Calculated properties

Q: What does rev-vdW-DF2 give for CH2C(CH)CH2 on O-precovered Ru(0001) (12.6 O/nm²) (A = 1.59 nm²)?
A: The nearest-neighbour C_ads–Ru_surf distance is 2.06 Å, the maximum C-H bond length within the adsorbate is 1.10 Å and the longest C-C bond length in the adsorbate is 1.47 Å.